First-principles data

- Na₃CsF₄ (Pm3̄m): DFT (PBEsol) (remark: doubtful: the cell and its end members may not have kept one structure) mixing energy relative to CsF and NaF in the Fm3̄m structure 240.0 meV atom⁻¹